Calculated properties

orthorhombic Mg2GeO4 (Pnma, No. 62), Ge_Mg, site 4c at 0.22 0.25 0.49; DD-RSH-CAM (remark: further charges may be stable); (2+/0) CTL above the VBM 5.19 eV; (2+/0) CTL below the CBM 2.43 eV